{"compound": "3C-SiC", "space_group": "F-43m, #216", "system": "Ir substituting for Si (IrSi), 3C polytype, charge 0, spin 1/2, about Cs symmetry, nucleus: C with 3 Si at 1.87 to 1.91 Å and 1 Ir at 2.00 Å, 2.0 Å from the atom with the most spin", "method": "HSE", "remark": "probably depends on the cell's size", "smallest-magnitude principal component of the carbon-13 HFC tensor [MHz]": -4.87, "¹³C hyperfine principal value A2 (intermediate in magnitude) [MHz]": -4.93, "¹³C hyperfine tensor eigenvalue with the largest absolute value [MHz]": 12.7, "part of the ¹³C hyperfine constant a_iso due to core-electron spin polarization [MHz]": -5.35}
{"compound": "diamond (C)", "system": "Mg–S complex (MgC–SC), charge +1, spin 1/2, about C3v symmetry, nucleus: C with 4 C at 1.51 to 1.55 Å, 2.31 Å from the atom with the most spin, mean of 6 alike", "method": "HSE", "smallest-magnitude principal component of the carbon-13 HFC tensor [MHz]": 6.74, "¹³C hyperfine principal value A2 (intermediate in magnitude) [MHz]": 6.94, "¹³C hyperfine tensor eigenvalue with the largest absolute value [MHz]": 11.0, "part of the ¹³C hyperfine constant a_iso due to core-electron spin polarization [MHz]": -1.20}
{"compound": "hexagonal BN", "system": "C–vacancy complex (CN–VN), at the measured lattice, charge +1, spin 1/2, about Cs symmetry, nucleus: C with 3 B at 1.51 to 1.54 Å, part of the defect and with the most spin", "method": "HSE", "smallest-magnitude principal component of the carbon-13 HFC tensor [MHz]": -20.4, "¹³C hyperfine principal value A2 (intermediate in magnitude) [MHz]": -20.7, "¹³C hyperfine tensor eigenvalue with the largest absolute value [MHz]": 140, "part of the ¹³C hyperfine constant a_iso due to core-electron spin polarization [MHz]": -60.0}